DFT results

Q: What does CCSD(T)//PBE0-D3(BJ) give for the gas-phase reaction SnMe3F → SnMe3 + F?
A: The bond dissociation enthalpy at 298 K is 518.3 kJ/mol.

Task: estimate the ωB97M(2)//PBE0-D3(BJ) result for the gas-phase reaction GaCl2(NH2) → GaCl(NH2) + Cl (remark: not checked against measurements).
Answer: bond dissociation enthalpy at 298 K 424.2 kJ/mol

Task: estimate the CCSD(T)//PBE0-D3(BJ) result for the gas-phase reaction In(OSiMe3)3 → In(OSiMe3)2 + OSiMe3 (remark: not checked against measurements).
Answer: bond dissociation enthalpy at 298 K 379.3 kJ/mol

Q: What does CCSD(T)//PBE0-D3(BJ) give for the gas-phase reaction GeF4(OMe2) → GeF4 + Me2O (remark: not checked against measurements)?
A: The bond dissociation enthalpy at 298 K is 43.1 kJ/mol.

Q: What does CCSD(T)//PBE0-D3(BJ) give for the gas-phase reaction Ag(EtCp) → Ag + EtCp (remark: not checked against measurements)?
A: The bond dissociation enthalpy at 298 K is 147.5 kJ/mol.

Q: What does ωB97M-V//PBE0-D3(BJ) give for the gas-phase reaction HfCp2F2 → HfCp2F + F (remark: not checked against measurements)?
A: The bond dissociation enthalpy at 298 K is 606.1 kJ/mol, the Gibbs free energy of reaction at 298 K and 1 bar is 563 kJ/mol, the Gibbs free energy of reaction at 500 K and 1 bar is 534 kJ/mol and the Gibbs free energy of reaction at 700 K and 1 bar is 506 kJ/mol.

Q: What does ωB97M(2)//PBE0-D3(BJ) give for the gas-phase reaction Rh(thd)(CO)2 → Rh(thd)(CO) + CO (thd: 2,2,6,6-tetramethyl-3,5-heptanedionato) (remark: not checked against measurements)?
A: The bond dissociation enthalpy at 298 K is 224.2 kJ/mol.

Task: estimate the ωB97M-V//PBE0-D3(BJ) result for the gas-phase reaction Si(SiH3)(NMe2)3 → Si(NMe2)3 + SiH3.
Answer: bond dissociation enthalpy at 298 K 331.3 kJ/mol, Gibbs free energy of reaction at 298 K and 1 bar 280 kJ/mol, Gibbs free energy of reaction at 500 K and 1 bar 245 kJ/mol and Gibbs free energy of reaction at 700 K and 1 bar 211 kJ/mol

Q: What does ωB97M-V//PBE0-D3(BJ) give for the gas-phase reaction Si(NH2)(NMe2)3 → Si(NH2)(NMe2)2 + NMe2 (remark: not checked against measurements)?
A: The bond dissociation enthalpy at 298 K is 421.2 kJ/mol, the Gibbs free energy of reaction at 298 K and 1 bar is 357 kJ/mol, the Gibbs free energy of reaction at 500 K and 1 bar is 313 kJ/mol and the Gibbs free energy of reaction at 700 K and 1 bar is 270 kJ/mol.

Task: estimate the r²SCAN-D4//PBE0-D3(BJ) result for the gas-phase reaction YCp2(CF3) → YCp2 + CF3 (remark: not checked against measurements).
Answer: bond dissociation enthalpy at 298 K 347.3 kJ/mol

Task: estimate the CCSD(T)//PBE0-D3(BJ) result for the gas-phase reaction YCp2(NH2) → YCp2 + NH2 (remark: not checked against measurements; the program warned about an electronic state).
Answer: bond dissociation enthalpy at 298 K 421.3 kJ/mol

Task: estimate the r²SCAN-D4//PBE0-D3(BJ) result for the gas-phase reaction Ca(C5Me5)2 → Ca(C5Me5) + C5Me5 (remark: not checked against measurements).
Answer: bond dissociation enthalpy at 298 K 324.5 kJ/mol